DFT results

Task: estimate the HSE06 result for a substitutional Cr impurity (Cr_{C}) in cubic diamond (C) (charge-state-specific ground-state geometry).
Answer: triply degenerate eigenvalue of the elastic dipole tensor (q = 0, > 0 for dilatation of the crystal) 28.8 eV

Q: What does DD-r²SCAN give for a substitutional Ag impurity at the Si site (Ag_{Si}) in 3C-SiC (charge-state-specific ground-state geometry) (remark: not checked against measurements)?
A: The triply degenerate eigenvalue of the elastic dipole tensor (q = 0, > 0 for dilatation of the crystal) is 12.8 eV.

Q: What does r2SCAN give for a substitutional Li impurity at the Zn site (Li_{Zn}) in ZnSe (charge-state-specific ground-state geometry) (remark: not checked against measurements)?
A: The principal value of the isotropic elastic dipole tensor, P, for q = -1 and EF = E_VBM (positive = expansive) is -0.4 eV.

Q: What does r2SCAN give for Rh at an interstitial site (Rh_{i}) in GaAs (charge-state-specific ground-state geometry)?
A: The principal value of the isotropic elastic dipole tensor, P, for q = +1 and EF = E_VBM (positive = expansive) is 4.8 eV.

Q: What does DD-r²SCAN give for a substitutional I impurity at the Te site (I_{Te}) in CdTe (charge-state-specific ground-state geometry) (remark: not checked against measurements)?
A: The principal value of the isotropic elastic dipole tensor, P, for q = +1 and EF = E_VBM (positive = expansive) is 3.7 eV.

Task: estimate the HSE06 result for a substitutional Fe impurity at the Al site (Fe_{Al}) in AlAs (charge-state-specific ground-state geometry) (remark: not checked against measurements).
Answer: principal value of the isotropic elastic dipole tensor, P, for q = -1 and EF = E_VBM (positive = expansive) 1.2 eV

Q: What does RPBE give for Li on Zr's site in rock-salt ZrN (space group Fm-3m) (remark: not checked against measurements)?
A: The diagonal component of the isotropic elastic dipole tensor, P11 = P22 = P33 (positive for lattice expansion) is -4.9 eV.

Task: estimate the PBEsol result for Be at an interstitial site (Be_{i}) in BN (space group #216) (most stable configuration on the diffusion path) (remark: not checked against measurements).
Answer: principal value of the isotropic elastic dipole tensor, P, for q = +2 and EF = E_VBM (positive = expansive) 16.3 eV